When the Cu-Al compound Cu8Al (C2/m) is calculated with EAM (force field), the bulk elastic modulus is 98 GPa. When the Pt-Ag compound PtAg3 (P63/mmc) (input structure: Cmcm, No. 63) is calculated with DFT-PBEsol, the bulk elastic modulus is 130 GPa. When the Zr-Cr-Hf-Mn compound Zr2CrHf2Mn (Cmcm) is calculated with DFT-PBEsol, the bulk elastic modulus is 137 GPa. When the Au-Co-Ni-Sn compound AuCo4NiSn2 (Amm2) is calculated with SevenNet-0 (machine-learned potential), the bulk elastic modulus is 120 GPa. We ran PET-MAD-S 1.6 (machine-learned potential) on Lu3O4At (P4/mmm) and found that its bulk elastic modulus is 68 GPa. When tungsten molybdenum germanide (W4MoGe3) (I4/mcm) (constrained to the Nb4MoGe3 lattice) is calculated with PET-MAD-S 1.6 (machine-learned potential), the bulk elastic modulus is 148 GPa. We ran DFT-r2SCAN on Hf2CS MAX phase and found that its bulk elastic modulus is 187 GPa. When strontium barium lead telluride (SrBa2PbTe4) (P2/m) is calculated with DFT-r2SCAN, the bulk elastic modulus is 34 GPa.